DFT results

LaNi4Si2 (I4/mcm)
functional: PBEsol
formation enthalpy: -0.64 eV atom⁻¹

tetragonal Sc2Rh4Zn2B (I4/mmm, No. 139)
functional: r²SCAN+rVV10
remark: doubtful: it includes the strain energy of another functional's geometry
formation enthalpy: -0.76 eV atom⁻¹

tetragonal TaRh2Al (P4/mmm, No. 123)
functional: HSE06
remark: doubtful: it includes the strain energy of another functional's geometry
formation enthalpy: -1.01 eV atom⁻¹

BaSrPd2Te2 (Pc)
functional: optB88-vdW
remark: doubtful: it includes the strain energy of another functional's geometry
formation enthalpy: -1.23 eV atom⁻¹

Mo2S2TeSe (Imm2)
functional: PBEsol
formation enthalpy: -0.63 eV atom⁻¹

monoclinic YAu3Ga2 (C2/m, No. 12)
functional: HSE06
remark: doubtful: it includes the strain energy of another functional's geometry
formation enthalpy: -0.58 eV atom⁻¹

Ba3SrCa2Tc2O12 (P-4)
functional: PBEsol
formation enthalpy: -2.51 eV atom⁻¹

GaAlSb2 (Pca21)
functional: TPSS
remark: doubtful: it includes the strain energy of another functional's geometry
formation enthalpy: -0.04 eV atom⁻¹

rhombohedral CsRb2Au3SbAs (R3m, No. 160)
functional: HSE06
formation enthalpy: -0.54 eV atom⁻¹

monoclinic CsCuAs (C2/m, No. 12)
functional: PBEsol
formation enthalpy: -0.26 eV atom⁻¹

Cu2MnSiS4 (I-42m)
functional: HSE06
formation enthalpy: -0.77 eV atom⁻¹

orthorhombic ordered Sn0.25Ge0.75Se0.75Te0.125S0.125 (Imm2, No. 44)
functional: r2SCAN
formation enthalpy: -0.18 eV atom⁻¹

monoclinic CaY3Zr2N6 (C2/m, No. 12)
functional: r2SCAN
formation enthalpy: -1.89 eV atom⁻¹

monoclinic Mg2Pd2In3 (C2/m, No. 12)
functional: LDA
remark: doubtful: it includes the strain energy of another functional's geometry
formation enthalpy: -0.46 eV atom⁻¹

monoclinic Lu4Te3O4 (C2/m, No. 12)
functional: LDA
remark: doubtful: it includes the strain energy of another functional's geometry
formation enthalpy: -2.70 eV atom⁻¹

CsTlTaCl6 (P3m1)
functional: PBEsol
formation enthalpy: -1.44 eV atom⁻¹